Crystal	Case	Method	Remark	Ionization energy [eV]
chromium(III) oxychloride (CrOCl)	two-dimensional crystal	PBEsol	-	5.37
magnesium scandium selenide (MgSc₂Se₄)	two-dimensional crystal	WC	-	5.60
SnSSe	two-dimensional crystal	LDA	doubtful	6.15
TiSnS₄	two-dimensional crystal	HSE03	-	6.86
aluminium iodide (AlI₃)	two-dimensional crystal, in-plane strain: +2%, biaxial	PBE	-	6.36
ReNbS₂Te₂	two-dimensional crystal	HSE06	doubtful	4.75
PbTiBr₆	two-dimensional crystal, +0.8% uniaxial strain along the shortest lattice vector	PBE	-	6.56
GeBiSbS₄	two-dimensional crystal	PBEsol	doubtful	5.76